the gas-phase reaction Ga(dmae) → Ga + dmae, dmae: 2-dimethylaminoethoxo; PBE0-D3(BJ) (remark: not checked against measurements); bond dissociation enthalpy at 298 K: 405.4 kJ/mol; reaction entropy at 298 K and 1 bar: 137 J/(mol K)
gas-phase reaction GeCl2(NH2Me) → GeCl2 + MeNH2; r2SCAN-D4//PBE0-D3(BJ) (remark: not checked against measurements); bond dissociation enthalpy at 298 K: 107.7 kJ/mol
the gas-phase reaction SeF2 → SeF + F; PBE0-D3(BJ); bond dissociation enthalpy at 298 K: 341.3 kJ/mol; reaction entropy at 298 K and 1 bar: 121 J/(mol K)
gas-phase reaction Ga(OMe)3 → Ga(OMe)2 + OMe; ωB97M(2)//PBE0-D3(BJ) (remark: not checked against measurements); bond dissociation enthalpy at 298 K: 366.7 kJ/mol
gas-phase reaction ReI2 → ReI + I; PBE0-D3(BJ) (remark: a ground state's spin is unsure); bond dissociation enthalpy at 298 K: 329.1 kJ/mol; reaction entropy at 298 K and 1 bar: 132 J/(mol K)
gas-phase reaction Rh(hfac)(chd) → Rh(hfac) + chd, chd: 1,3-cyclohexadiene, hfac: hexafluoroacetylacetonato; CCSD(T)//PBE0-D3(BJ) (remark: not checked against measurements; a ground state's spin is unsure); bond dissociation enthalpy at 298 K: 349.9 kJ/mol
gas-phase reaction YCl2(NCO) → YCl2 + NCO; CCSD(T)//PBE0-D3(BJ) (remark: not checked against measurements); bond dissociation enthalpy at 298 K: 514.6 kJ/mol
gas-phase reaction InCl2(hfac) → InCl2 + hfac, hfac: hexafluoroacetylacetonato; PBE0-D3(BJ) (remark: not checked against measurements); bond dissociation enthalpy at 298 K: 354.2 kJ/mol; reaction entropy at 298 K and 1 bar: 213 J/(mol K)